Calculated properties

With PET-MAD-S 1.6 (machine-learned potential), we obtain for Hf3TaSiC [Aem2] a Debye temperature derived from elastic moduli of 369.7 K.
With OFR2, we obtain for P_Bi in tetragonal scheelite bismuth vanadate (1 out of 4) a calculated widest band gap in the vicinity of the Fermi level of 1.969 eV and a calculated gap between the highest occupied and lowest unoccupied levels of 1.969 eV.
With BLYP, we obtain for Nb2W4Mo3 [P-3m1] a calculated electronic band gap of 0.00 eV.
With HSE, we obtain for InAl2N3 [Imm2] a calculated Eg (direct) of 3.046 eV.
With r²SCAN, we obtain for a (010) slab of Rh3Co7 [Amm2] (12.8 Å slab) an E_vac − EF of 4.26 eV.
With HISS, we obtain for a (100) slab of orthorhombic perovskite YGaO3 (8.3 Å slab) a calculated electronic band gap of 5.02 eV.
Calculations on SrPd3CuAg [P63/mmc] with r²SCAN yield a V/N of 18.7 Å3/atom.
Calculations on a sheet of W2S3Te [P2/m] (2 layers) with rev-vdW-DF2 yield a hole conductivity effective mass (directional harmonic mean) of 1.711 m_0.
Calculations on Sn_In[0] in Zr2InSn [P4/mmm] (32-atom simulation cell) with r²SCAN+SOC yield a DOS within ~0.4 eV of EF of 0.499 states/eV per atom.
Calculations on a (110) slab of PuRu [Pm-3m] (9.4 Å slab) with PBEsol+SOC (remark: doubtful) yield a surface energy per unit area of 1.39 J/m².
With PET-OMat-S (machine-learned potential), we obtain for As_Te (site 1 of 2) in CdZn3S2Te2 [P3m1] (1 out of 8) a substitution energy of 0.93 eV.
With optB88-vdW, we obtain for Nb substituting for Ta in HfTaSe [P4/nmm] (1 in 8) a DOS within ~0.4 eV of EF of 0.581 states/eV per atom.
Calculations on a sheet of AsS2 [C2] (1 monolayer) with optB86b-vdW yield an ionization potential of 5.82 eV.
Calculations on InAl6N7 [Imm2] with BLYP yield a calculated widest band gap in the vicinity of the Fermi level of 2.517 eV and a calculated gap between the highest occupied and lowest unoccupied levels of 2.517 eV.
With r²SCAN+SOC, we obtain for a (11-20) slab of BaPtZn [P6_3/mmc] (8.8 Å slab) an E_vac − EF of 2.82 eV.
With HSE, we obtain for NaAcPo2 [R-3m] a V/N of 39.3 Å3/atom.
With HSE, we obtain for a (110) film of Y8RuCu2 (about 10 Å thick (on the ordered crystal's own axes), with Lu for the outermost Y) a calculated electronic band gap of 0.00 eV.
Calculations on a sheet of Sc2BiSbTe6 [Pm] (1 monolayer) with rVV10 yield a formation enthalpy of -0.57 eV per atom.
With GGA-PBEsol, we obtain for V_Al[0] (site 3 of 3) in Nb2MoAl3N6 [P3m1] (48-atom supercell, elemental reference states) a defect formation energy of 5.87 eV.
Calculations on F_O in double perovskite barium ytterbium niobate (1 out of 18) with r²SCAN (remark: 4f levels left out) yield a calculated widest band gap in the vicinity of the Fermi level of 3.547 eV and a calculated gap between the highest occupied and lowest unoccupied levels of 0.000 eV.
Calculations on LaRh3B2 [P6/mmm] with PBEsol+DMFT yield a largest local d moment surviving at long times in the paramagnet of 0.031 Bohr magnetons, a largest instantaneous d-shell magnetic moment of 1.247 Bohr magnetons and a QP mass enhancement of 1.055.
With GGA-PBEsol, we obtain for NiCu5Al4 [P3m1] a single-crystal elastic constant C33 of 201.5 GPa, a single-crystal elastic constant C44 of 36.28 GPa and a ν_VRH of 0.333.
With HSE, we obtain for V_Pt[0] (site 2 of 2) in Pt2Cu3Al4 [P2/m] (36-atom simulation cell) a DOS within ~0.4 eV of EF of 0.291 states/eV per atom.
Calculations on As substituting for W in 2H-WTe2 [P63/mmc] (1 in 8) with GGA-PBEsol (remark: doubtful) yield a total spin magnetic moment of the cell of 0.197 Bohr magnetons and a maximum local spin moment of 0.074 Bohr magnetons.